formula; case; method; remark; result
an interstitial Li at the 180° domain wall on (010) in polar orthorhombic (Pca21) Hf0.5Zr0.5O2; with the tetragonal pattern reversed and the polar layers in register, which is locally Pbca, cations ordered in planes that alternate along c, charge +1, defect at (0, 0, 0.5) of the non-polar parent's cell, one defect per 53 Å² of wall, wall moving with oxygen crossing the cation plane; LDA on r2SCAN+rVV10 geometries; not checked against measurements; Eb of the pristine domain wall (same wall area) 0.766 eV
clean TiN(100); "tricarbonyl(2,3-dimethylbutadiene)ruthenium adsorbed on a full inhibitor layer of pyridine (bound by pyridine → C5H4N* + ½ H2; 4.5 per nm²), 1.78 nm² cell"; r2SCAN+rVV10; "not checked against measurements; its electronic state is in doubt"; energy of molecular adsorption, with negative values meaning bound -0.52 eV